## the reaction Mo(acac)2* → Mo(CH3C(O)CHC(CH2)O)(acac)* + H* on Mo(321), acac: acetylacetonate
rev-vdW-DF2 results
carbon-hydrogen distance in the activated complex (bond being broken): 1.41 angstrom
magnitude of the imaginary frequency at the transition state in the rigid-slab approximation: 842 cm-1
net Bader charge of the adsorbate at the transition state: -2.01 e
zero-point energy correction to the forward activation energy: -0.09 eV

## decomposition of chemisorbed or physisorbed CH₃CC to surface-bound CH₂CC and H on Al/Ir-terminated IrAl(110)
rev-vdW-DF2 results
carbon-hydrogen distance in the activated complex (bond being broken): 1.64 angstrom
magnitude of the imaginary frequency at the transition state in the rigid-slab approximation: 816 cm-1
net Bader charge of the adsorbate at the transition state: -0.86 e
zero-point energy correction to the forward activation energy: -0.20 eV

## the reaction Ru(PhEt)(chd)* + O* → Ru(cyclo[CH2CHCHCHCHCH])(PhEt)* + OH* on Ru(0001), PhEt: ethylbenzene, chd: 1,3-cyclohexadiene
rev-vdW-DF2 results
carbon-hydrogen distance in the activated complex (bond being broken): 1.61 angstrom
d(H–O) at the transition state for the incipient bond: 1.08 angstrom
magnitude of the imaginary frequency at the transition state in the rigid-slab approximation: 503 cm-1
net Bader charge of the adsorbate at the transition state: -0.58 e
zero-point energy correction to the forward activation energy: -0.17 eV

## decomposition of chemisorbed or physisorbed CH₃C(C)CH₃ to surface-bound CH₃C(C)CH₂ and H on Al/Co-terminated CoAl(110)
rev-vdW-DF2 results
carbon-hydrogen distance in the activated complex (bond being broken): 1.58 angstrom
magnitude of the imaginary frequency at the transition state in the rigid-slab approximation: 970 cm-1
net Bader charge of the adsorbate at the transition state: -0.95 e
zero-point energy correction to the forward activation energy: -0.19 eV